r2SCAN+rVV10 gives a Si atom (bonded to 2 O and 2 C) of intact adsorbed SiMe2(OMe)2 on adsorbate-free Cu (111) facet (surface coverage 1.14 nm⁻²) an internuclear distance of the silicon-oxygen bond of 1.66 Å, a shortest Si-C bond distance of 1.85 Å, a maximum Si–C bond length of 1.86 Å and a perpendicular height above the outermost heavy atom of the adsorbate-free substrate of 3.3 Å.
r2SCAN+rVV10 predicts that a surface Si atom (bonded to O and 2 Si, and to O of the adsorbate; 1.5 Å below the adsorbate-free surface's top heavy atom) beside reacted COS (inserted into a surface Si-Si bond) on Si(100)(2×1) with 0.5 ML OH and 0.5 ML H paired on each dimer, with OH confined to one side of the row (surface coverage 0.85 nm⁻²) (remark: the surface is metastable, as it has a lower form; other products may be lower) has an internuclear distance of the silicon-oxygen bond of 1.64 Å, a Si-Si bond length (min) of 2.33 Å, a Si-Si bond length (max) of 2.35 Å and a Si–O bond length to the adsorbate of 1.68 Å.